1. the reaction RuH2(PF3)4* → RuH(PF3)4* + H* on Ru(0001) precovered with 5.7 CO per nm², 1.59 nm² cell: rev-vdW-DF2 TS Ru···H distance (bond cleavage) 2.35 Å, imaginary frequency of the transition state (magnitude, rigid slab) 292 cm⁻¹, q_Bader(ads) at the TS -0.59 e, ZPE difference between transition state and initial state -0.05 eV
2. SiH₂CH₃ on Ru/Si-terminated RuSi(110) (CsCl type) with 7.2 Cl/nm² precoverage, supercell area of 0.97 nm²: rev-vdW-DF2 (remark: the surface itself rearranges) net Bader charge of the adsorbate 0.38 e, work-function difference between the surface with and without the adsorbate -0.40 eV, wavenumber of the stiffest harmonic adsorbate mode 3052 cm⁻¹
3. rutile SnO2 (space group P42/mnm), La on Sn's site, charge -1, no free-carrier scattering, averaged over directions: r2SCAN + T-matrix and Boltzmann transport (remark: this method missed its lab check on dopants that give free carriers; the defect's scattering is probably a little low) phonon thermal conductivity at 300 K and a defect density of 1 × 10¹⁷ cm⁻³ 47.1 W/(m·K), phononic thermal conductivity at 300 K with 1 × 10¹⁸ defects per cubic centimeter 46.7 W/(m·K), lattice thermal conductivity at 300 K for a defect concentration of 1 × 10¹⁹ cm⁻³ 43.7 W/(m·K), phononic thermal conductivity at 300 K with 1 × 10²⁰ defects per cubic centimeter 30.2 W/(m·K), lattice thermal conductivity κ_L (300 K, 1e21 defects/cm³) 11.6 W/(m·K)
4. BPSG oxide with atomic ratios B/Si = 3/14 and P/Si = 2/14 (simulation cell Si₂₈B₆P₄O₇₅), reaction Si-O + H2S → Si-SH + H-O of one molecule with one Si-O bond, breaking one 1.6 Å bond picked to give a low-energy product, where the target Si has 4 bonds to O and the outgoing O has 1 to B and 1 to Si, meeting at 140°: r2SCAN+rVV10 (remark: barely checked against measurements; the glass is a bond-switching model; probably about 0.2 eV too low, to judge by coupled cluster on molecules) relative TS energy ΔE_TS (w.r.t. the gas-phase reactant and guest-free glass) 2.01 eV, activation barrier ΔE‡ referenced to the molecule's most stable precursor state at the bond 2.40 eV